Simulation summary

crystal; space group; functional; E_form [eV per atom]
NaNi3CoO8; P-3m1; r2SCAN+rVV10; -1.2
ZrAlBO5; C2/c; PBE; -2.9
NbNiO4; P2/c; r2SCAN+U; -2.1
Cs2TlTaSe4; I-42m; r2SCAN+rVV10; -1.1